Computed values

According to PBEsol, hexagonal Li2CaSi3 (P6/mmm, #191) has an E_form of -0.29 eV per atom.

At the r²SCAN+rVV10 level, monoclinic Sr(N3)Cl (P2_1/m, #11) shows an E_form of -1.10 eV per atom.

At the PBE level, LaYTe (I4/mmm) shows an E_form of -0.90 eV per atom.

At the r²SCAN level, monoclinic MgTeO4 (P2_1/c, #14) shows an E_form of -1.77 eV per atom.